Computed values

MS-PBEl run on SrMg5 (P6/mmm), Pb substituting for Mg (6-fold site), 6.67% Pb finished: near-Fermi-level density of states (DOS, window half-width ≈ 0.4 eV) = 0.489 states/eV per atom